Calculated properties

Q: What does anisotropic Eliashberg theory in PBEsol give for A15 Mo3Ge [Pm-3n]?
A: The superconducting temperature by anisotropic Eliashberg theory is 1.1 K.
Experiment gives it a superconducting temperature of 1.43 K (A15).

Q: What does r²SCAN+rVV10 give for Cu2WSe4 [I-42m]?
A: The calculated band gap is 1.40 eV.

Q: What does r²SCAN+rVV10 give for NaNb3O6 [Immm]?
A: The formation energy is -2.77 eV per atom.

Task: estimate the r²SCAN result for the (120) surface of CdGaSbS [Pmn21].
Answer: surface energy 0.43 J/m²

Q: What does r²SCAN give for C15 HfW2 [Fd-3m]?
A: The density is 16.62 g/cm³, the energy above competing phases is -166 meV/atom, the cohesive energy is 7.60 eV/atom and the states at Fermi level is 0.36 per eV per atom.
Experiment gives HfW2 (Fd-3m) a density of 17.03 g/cm³ (Cu2Mg type).

Task: estimate the r²SCAN result for SrZn2O3 [Pmn21].
Answer: static dielectric constant 11.2

Q: What does Eliashberg theory (on r²SCAN's linear response, with PBEsol's spin-orbit correction) give for Ti3VC2Sb2 [P3m1]?
A: The Sommerfeld coefficient γ in r2SCAN, with any correction for spin-orbit coupling is 10.72 mJ/(mol K²), the superconducting temperature by anisotropic Eliashberg theory in r2SCAN, with any correction for spin-orbit coupling is 0.3 K, the electron-phonon coupling λ is 0.36, the superconducting temperature by isotropic Eliashberg theory is 0.2 K, the London penetration depth without defects in r2SCAN, with any correction for spin-orbit coupling is 55 nm and the coherence length without defects in r2SCAN, with any correction for spin-orbit coupling is 2644 nm.

Task: estimate the r²SCAN+rVV10 result for the (100) surface of SrPtIn4 [Cmcm].
Answer: work function 3.95 eV

Task: estimate the r²SCAN+U result for Mn2VO5 [C2/c].
Answer: density 4.06 g/cm³ and energy above competing phases 35 meV/atom

Task: estimate the anisotropic Eliashberg theory in r²SCAN result for Hf3InC2 MAX phase.
Answer: superconducting temperature by anisotropic Eliashberg theory in r2SCAN 0.0 K

Task: estimate the r²SCAN result for the (001) surface of Sr2GdBiO6 [P21/c].
Answer: surface energy 1.09 J/m²

Task: estimate the r²SCAN result for ZnIn2SnO6 [Ibca] (temperature: 300).
Answer: lattice thermal conductivity in its best direction at 300 K by the Boltzmann equation in r2SCAN 5.45 W/(m K), mean lattice thermal conductivity with one isotope of each element at 300 K by the Boltzmann equation in r2SCAN 5.40 W/(m K), share of the heat-carrying phonons' scattering that is by four-phonon collisions at 300 K by the Boltzmann equation in r2SCAN 8.0 %, free path beyond which half of the heat is carried at 300 K by the Boltzmann equation in r2SCAN 64.3 nm, lattice thermal conductivity along a at 300 K by the Boltzmann equation in r2SCAN 5.34 W/(m K) and lattice thermal conductivity along b at 300 K by the Boltzmann equation in r2SCAN 5.35 W/(m K)

Task: estimate the r²SCAN result for the (111) surface of CsAlO2 [Fd-3m].
Answer: ionization potential 2.96 eV

Task: estimate the r²SCAN result for LiTiIrAl [F-43m].
Answer: shear modulus 73 GPa and Young's modulus 189 GPa

Q: What does r²SCAN give for CaHf3N4 [P63/mmc]?
A: The spin polarisation of the current, negative for the minority spin is 0.00 %, the lowest plasma frequency of any direction is 3.79 eV, the highest plasma frequency of any direction is 4.99 eV, the resistivity times mean free path is 16.8 10⁻¹⁶ Ω m², the resistivity times mean free path, along the best axis is 14.4 10⁻¹⁶ Ω m² and the resistivity times mean free path, along the worst axis is 25.2 10⁻¹⁶ Ω m².

Q: What does r²SCAN+rVV10 give for Ca2Ti3O8 [C2/m]?
A: The net magnetic moment is 0.00 μB per atom.

Task: estimate the r²SCAN result for LaRhGa6 [P4/mmm].
Answer: shear modulus 40 GPa and Young's modulus 106 GPa

Q: What does r²SCAN give for BiRe2O6 [C2/c]?
A: The formation energy is -1.61 eV per atom.

Task: estimate the r²SCAN result for the (10-13) surface of NaGeSbTe3 [P3m1].
Answer: surface energy 0.24 J/m²

Task: estimate the TASK result for NaAgGa2O4 [P21].
Answer: calculated excess of the least direct gap over the band gap in TASK 0.13 eV

Task: estimate the r²SCAN+U result for CuHgMn2O6 [P-1].
Answer: shear modulus 38 GPa and Young's modulus 106 GPa

Q: What does r²SCAN give for V6Mo [R-3]?
A: The density is 7.02 g/cm³, the energy above competing phases is 16 meV/atom, the cohesive energy is 4.85 eV/atom and the states at Fermi level is 1.34 per eV per atom.

Q: What does r²SCAN give for NaBiTe2 [R-3m]?
A: The net magnetic moment is 0.00 μB per atom.

Task: estimate the r²SCAN result for hcp Nb [P63/mmc] (NSP calculation).
Answer: density 8.31 g/cm³, cohesive energy 6.12 eV/atom and states at Fermi level 1.336 per eV per atom
When Nb (Im-3m) is measured, the cohesive energy is 7.57 eV per atom (0 K). When Nb (cubic, Im-3m) is measured, the density is 8.57 g/cm³ (298 K).

Q: What does HSE06+TS (on r²SCAN+rVV10's structures) give for Sn3S4 [C2/m] (scheme: MBD-FI, parts: layers)?
A: The exfoliation energy in HSE06+TS is 27.7 meV/Å².

Q: What does r²SCAN give for the (001) surface of BaLaBi [I4/mmm]?
A: The surface energy is 0.26 J/m².

Task: estimate the r²SCAN result for orthorhombic AgInS2.
Answer: electronic permittivity by r2SCAN 6.30

Task: estimate the r²SCAN+rVV10 result for the (111) surface of AgHgSbSe2 [P21/m] (remark: perhaps lowered by a distortion).
Answer: surface energy 0.20 J/m²

Q: What does Boltzmann equation in r²SCAN+rVV10 give for AlSe [R3m]?
A: The share of the lattice thermal conductivity that is tunnelling between modes at 300 K by the Boltzmann equation in r2SCAN is 0.12 %, the ratio of the best direction's lattice thermal conductivity to the worst's at 300 K by the Boltzmann equation in r2SCAN is 18.25, the lattice thermal conductivity in its worst direction at 300 K by the Boltzmann equation in r2SCAN is 1.92 W/(m K), the mean width of the phonons, as a share of their frequency, at 300 K by the Boltzmann equation in r2SCAN is 0.61 %, the mean lattice thermal conductivity at 300 K by the Boltzmann equation in r2SCAN is 23.96 W/(m K) and the mean lattice thermal conductivity in r2SCAN with dispersion forces at 300 K in grains of 20 nm is 4.65 W/(m K).

Task: estimate the HSE06 result for ZrIrBi [F-43m].
Answer: calculated least direct gap 0.91 eV

Q: What does HSE06 give for CdAl4Sb4S [Cm]?
A: The volume is 28.4 Å³ per atom.

Q: What does r²SCAN give for Fe3Co [P4/mmm]?
A: The density is 8.23 g/cm³, the energy above competing phases is 4 meV/atom, the cohesive energy is 4.80 eV/atom and the states at Fermi level is 0.31 per eV per atom.